Calculated properties

[r2SCAN with HSE06's shift] a-Ge-Te-Si-Se (30 at.% Te, 22 at.% Si and 17 at.% Se, balance Ge) (remark: a learned potential made the glass): refractive index at 1550 nm = 3.428